Simulation summary

crystal & symmetry & system & theory & result \\
\hline
TaSiC$_{2}$ & P3m1 & - & DFT (PBE) & mean density of states in a window of roughly ±0.4 eV centred on E$_{F}$ 0.340 states/eV per atom \\
ordered In$_{0.75}$Al$_{0.25}$P$_{0.75}$As$_{0.25}$ & P3m1 & +1.5% strain along the [0001] axis, no transverse cell relaxation & PET-OMat-S (machine-learned potential) & strain-induced change in total energy 2.231 meV atom⁻¹; uniaxial stress σ (positive in tension) 1.820 GPa \\
ordered Al$_{0.5}$Ga$_{0.5}$N & P4/mmm & +1% strain along the [110] axis, no transverse cell relaxation & PBE+D3(BJ) & strain-induced change in total energy 1.064 meV atom⁻¹; uniaxial stress σ (positive in tension) 3.758 GPa \\
Hf$_{3}$Sr$_{2}$BaO$_{9}$ & P-3m1 & - & DFT (PBE) & cell volume per atom 14.3 Å³/atom \\